Formula  Space group  Case  Functional  Remark  Result
reaction Co(tmeda)Cl2* → Co(CH3N(CH3)CH2CHN(CH3)CH3)Cl2* + H* on Si-terminated CoSi2(111) precovered with 5.4 CH3 per nm²  -  1.49 nm² cell, tmeda: tetramethylethylenediamine  harmonic transition-state theory on r²SCAN+rVV10//rev-vdW-DF2  the same calculation in rev-vdW-DF2 missed its lab check on clean surfaces' barriers; the surface itself rearranges; only an estimate, as no saddle converged; may be too fast, as any rise to the separated fragments isn't counted  200 °C forward rate constant, log10(k/s⁻¹) -2.8; 300 °C forward rate constant, log10(k/s⁻¹) -0.2; 400 °C forward rate constant, log10(k/s⁻¹) 1.7
a single W adatom on Ag(100)  -  -  transition-state theory on RPBE with r²SCAN+rVV10's prefactor  the same calculation in r2SCAN+rVV10 missed its lab check on barriers  per-path rate constant for hopping in the lowest-barrier direction at 25 °C 130 s⁻¹; per-path rate constant for hopping in the lowest-barrier direction at 100 °C 15000 s⁻¹; per-path rate constant for hopping in the lowest-barrier direction at 250 °C 3.3e+06 s⁻¹; per-path rate constant for hopping in the lowest-barrier direction at 400 °C 6.7e+07 s⁻¹
H:Si(100)-2×1 with both atoms of every dimer singly terminated  -  reaction Si-H* + InCp → Si-In* + CpH (ligand exchange on a hydrogen-ended surface), 1.18 nm² cell  HSE06-D3(BJ)//r²SCAN+rVV10  not checked against measurements  ΔE_ads of the pre-reaction complex (negative when bound) -0.43 eV; energy of reaction ΔEr (reactants and products both separated) 0.48 eV; net energy change for adsorption plus surface reaction, starting from separated reactants and excluding product desorption -0.05 eV; ΔE_des (gaseous product) 0.53 eV
3R-MoS2  R3m, rhombohedral  bismuth-on-molybdenum substitution (Bi(Mo))  HSE06  a charge may not be stable; this method missed its lab check on levels  zero-phonon line for hole capture in charge state -2 1.08 eV; lattice relaxation energy for hole capture by the -2 charge state 0.07 eV; peak photon energy emitted if hole capture by the -2 charge state is radiative 1.01 eV; spectral width of the emission at room temperature (h⁺ capture, initial q = -2) 0.14 eV